Calculations on a Cu_Au center in Ti₃Co₂Au₃ (space group P6̄2m) (1-in-9 replacement) with r²SCAN yield a ΔE_sub of 0.49 eV.